Simulation summary

Within r2SCAN + SOC, Pb$_{2}$Cl$_{3}$F (#12) is found to have a spin-splitting energy ΔE (VB) of 0.00 meV, a valence-band spin-splitting coefficient α of 0.00 eV Å, a conduction band spin-splitting energy of 0.00 meV and a spin-splitting coefficient α for conduction electrons of 0.00 eV Å.
Within r2SCAN + SOC, CsC$_{2}$AsH$_{6}$Se$_{2}$ (#15) is found to have a spin-splitting energy ΔE (VB) of 0.00 meV, a valence-band spin-splitting coefficient α of 0.00 eV Å, a conduction band spin-splitting energy of 0.00 meV and a spin-splitting coefficient α for conduction electrons of 0.00 eV Å.
Within r2SCAN + SOC, C$_{14}$H$_{36}$Cd$_{2}$Cl$_{8}$N$_{6}$ (#2) is found to have a spin-splitting energy ΔE (VB) of 0.00 meV, a valence-band spin-splitting coefficient α of 0.00 eV Å, a conduction band spin-splitting energy of 0.00 meV and a spin-splitting coefficient α for conduction electrons of 0.00 eV Å.
Rb$_{4}$BeBr$_{6}$ (#8) was studied in r2SCAN + SOC, where its spin-splitting energy ΔE (VB) equals 7 meV, its valence-band spin-splitting coefficient α equals 0.12 eV Å and its conduction band spin-splitting energy equals 0.00 meV.
Within r2SCAN + SOC, beta-RuP4 (P-1) is found to have a spin-splitting energy ΔE (VB) of 0.00 meV, a valence-band spin-splitting coefficient α of 0.00 eV Å, a conduction band spin-splitting energy of 0.00 meV and a spin-splitting coefficient α for conduction electrons of 0.00 eV Å.
Within r2SCAN + SOC, Ba$_{4}$ZnTiTa$_{2}$O$_{12}$ (#123) is found to have a spin-splitting energy ΔE (VB) of 0.00 meV, a valence-band spin-splitting coefficient α of 0.00 eV Å, a conduction band spin-splitting energy of 0.00 meV and a spin-splitting coefficient α for conduction electrons of 0.00 eV Å.
AlThSbO6 (P312) was studied in r2SCAN + SOC, where its spin-splitting energy ΔE (VB) equals 18 meV, its conduction band spin-splitting energy equals 0.00 meV and its spin-splitting coefficient α for conduction electrons equals 0.08 eV Å.
Within r2SCAN + SOC, C$_{6}$H$_{6}$ClO$_{2}$PSn (#2) is found to have a spin-splitting energy ΔE (VB) of 0.00 meV, a valence-band spin-splitting coefficient α of 0.00 eV Å, a conduction band spin-splitting energy of 0.00 meV and a spin-splitting coefficient α for conduction electrons of 0.00 eV Å.
Within r2SCAN + SOC, FrBaSbS$_{4}$ (#11) is found to have a spin-splitting energy ΔE (VB) of 0.00 meV, a valence-band spin-splitting coefficient α of 0.00 eV Å, a conduction band spin-splitting energy of 0.00 meV and a spin-splitting coefficient α for conduction electrons of 0.00 eV Å.
Within r2SCAN + SOC, GeAt$_{2}$ (#166) is found to have a spin-splitting energy ΔE (VB) of 0.00 meV, a valence-band spin-splitting coefficient α of 0.00 eV Å, a conduction band spin-splitting energy of 0.00 meV and a spin-splitting coefficient α for conduction electrons of 0.00 eV Å.
Rb4GeSe4 (P42/nmc) was studied in r2SCAN + SOC, where its spin-splitting energy ΔE (VB) equals 0.00 meV, its valence-band spin-splitting coefficient α equals 0.00 eV Å, its conduction band spin-splitting energy equals 0.00 meV and its spin-splitting coefficient α for conduction electrons equals 0.00 eV Å.
Mg(H$_{2}$SO$_{4}$)$_{2}$(HSO$_{4}$)$_{2}$ (#14) was studied in r2SCAN + SOC, where its spin-splitting energy ΔE (VB) equals 0.00 meV, its valence-band spin-splitting coefficient α equals 0.00 eV Å, its conduction band spin-splitting energy equals 0.00 meV and its spin-splitting coefficient α for conduction electrons equals 0.00 eV Å.
Within r2SCAN + SOC, C$_{10}$H$_{8}$ClCuN$_{2}$S (#2) is found to have a spin-splitting energy ΔE (VB) of 0.00 meV, a valence-band spin-splitting coefficient α of 0.00 eV Å, a conduction band spin-splitting energy of 0.00 meV and a spin-splitting coefficient α for conduction electrons of 0.00 eV Å.
NaLiSc2F8 (Cmmm) was studied in r2SCAN + SOC, where its spin-splitting energy ΔE (VB) equals 0.00 meV, its valence-band spin-splitting coefficient α equals 0.00 eV Å, its conduction band spin-splitting energy equals 0.00 meV and its spin-splitting coefficient α for conduction electrons equals 0.00 eV Å.
Within r2SCAN + SOC, 2-MnP4 (P-1) is found to have a spin-splitting energy ΔE (VB) of 0.00 meV, a valence-band spin-splitting coefficient α of 0.00 eV Å, a conduction band spin-splitting energy of 0.00 meV and a spin-splitting coefficient α for conduction electrons of 0.00 eV Å.
Within r2SCAN + SOC, AgMgVO$_{4}$ (#82) is found to have a spin-splitting energy ΔE (VB) of 48 meV and a conduction band spin-splitting energy of 0.00 meV.
Within r2SCAN + SOC, C$_{5}$H$_{6}$N$_{2}$OS (#14) is found to have a spin-splitting energy ΔE (VB) of 0.00 meV, a valence-band spin-splitting coefficient α of 0.00 eV Å, a conduction band spin-splitting energy of 0.00 meV and a spin-splitting coefficient α for conduction electrons of 0.00 eV Å.
Within r2SCAN + SOC, BaSe$_{2}$ (#8) is found to have a spin-splitting energy ΔE (VB) of 0.00 meV, a valence-band spin-splitting coefficient α of 0.13 eV Å, a conduction band spin-splitting energy of 0.00 meV and a spin-splitting coefficient α for conduction electrons of 0.06 eV Å.
C$_{22}$H$_{34}$Cu$_{2}$I$_{2}$O$_{4}$S$_{4}$ (#12) was studied in r2SCAN + SOC, where its spin-splitting energy ΔE (VB) equals 0.00 meV, its valence-band spin-splitting coefficient α equals 0.00 eV Å, its conduction band spin-splitting energy equals 0.00 meV and its spin-splitting coefficient α for conduction electrons equals 0.00 eV Å.
Ga$_{2}$Sn$_{2}$Se$_{5}$ (#33) was studied in r2SCAN + SOC, where its spin-splitting energy ΔE (VB) equals 0.00 meV, its valence-band spin-splitting coefficient α equals 0.08 eV Å and its conduction band spin-splitting energy equals 56 meV.
Within r2SCAN + SOC, C8H5NO5 (P21/c) is found to have a spin-splitting energy ΔE (VB) of 0.00 meV, a valence-band spin-splitting coefficient α of 0.00 eV Å, a conduction band spin-splitting energy of 0.00 meV and a spin-splitting coefficient α for conduction electrons of 0.00 eV Å.
Rb$_{2}$ZrIBr$_{5}$ (#107) was studied in r2SCAN + SOC, where its spin-splitting energy ΔE (VB) equals 0.00 meV and its conduction band spin-splitting energy equals 0.00 meV.
Mg2SbH (P21/m) was studied in r2SCAN + SOC, where its spin-splitting energy ΔE (VB) equals 0.00 meV, its valence-band spin-splitting coefficient α equals 0.00 eV Å, its conduction band spin-splitting energy equals 0.00 meV and its spin-splitting coefficient α for conduction electrons equals 0.00 eV Å.
CaAl6(SO4)4(OH)12 (R-3m) was studied in r2SCAN + SOC, where its spin-splitting energy ΔE (VB) equals 0.00 meV, its valence-band spin-splitting coefficient α equals 0.00 eV Å, its conduction band spin-splitting energy equals 0.00 meV and its spin-splitting coefficient α for conduction electrons equals 0.00 eV Å.
C$_{12}$H$_{12}$N$_{2}$S$_{2}$ (#4) was studied in r2SCAN + SOC, where its spin-splitting energy ΔE (VB) equals 0.00 meV and its conduction band spin-splitting energy equals 0.00 meV.
HfSn$_{2}$F$_{8}$ (#12) was studied in r2SCAN + SOC, where its spin-splitting energy ΔE (VB) equals 0.00 meV, its valence-band spin-splitting coefficient α equals 0.00 eV Å, its conduction band spin-splitting energy equals 0.00 meV and its spin-splitting coefficient α for conduction electrons equals 0.00 eV Å.
Pb$_{2}$WO$_{5}$ (#12) was studied in r2SCAN + SOC, where its spin-splitting energy ΔE (VB) equals 0.00 meV, its valence-band spin-splitting coefficient α equals 0.00 eV Å, its conduction band spin-splitting energy equals 0.00 meV and its spin-splitting coefficient α for conduction electrons equals 0.00 eV Å.
BaSrAg$_{2}$P$_{2}$ (#164) was studied in r2SCAN + SOC, where its spin-splitting energy ΔE (VB) equals 0.00 meV, its valence-band spin-splitting coefficient α equals 0.00 eV Å, its conduction band spin-splitting energy equals 0.00 meV and its spin-splitting coefficient α for conduction electrons equals 0.00 eV Å.
Within r2SCAN + SOC, C9H6N2O3 (P21/c) is found to have a spin-splitting energy ΔE (VB) of 0.00 meV, a valence-band spin-splitting coefficient α of 0.00 eV Å, a conduction band spin-splitting energy of 0.00 meV and a spin-splitting coefficient α for conduction electrons of 0.00 eV Å.
Ba2PbThO6 (P21/c) was studied in r2SCAN + SOC, where its spin-splitting energy ΔE (VB) equals 0.00 meV, its valence-band spin-splitting coefficient α equals 0.00 eV Å, its conduction band spin-splitting energy equals 0.00 meV and its spin-splitting coefficient α for conduction electrons equals 0.00 eV Å.
KNbSe2 (P63/mmc) was studied in r2SCAN + SOC, where its spin-splitting energy ΔE (VB) equals 0.00 meV, its valence-band spin-splitting coefficient α equals 0.00 eV Å, its conduction band spin-splitting energy equals 0.00 meV and its spin-splitting coefficient α for conduction electrons equals 0.00 eV Å.
SrCeAsP (#160) was studied in r2SCAN + SOC, where its spin-splitting energy ΔE (VB) equals 0.00 meV and its conduction band spin-splitting energy equals 0.00 meV.